1. KAs (No. 19), (001) slab, 17.3 Å thick film: WC (remark: doubtful: it includes the strain energy of another functional's geometry) surface energy σ 0.23 J m-2
2. Ti2RhNiSb2 (No. 160): PET-OMat-S (machine-learned potential) (remark: without LO-TO splitting) highest phonon wavenumber at q = 0 (without LO–TO splitting) 241 cm-1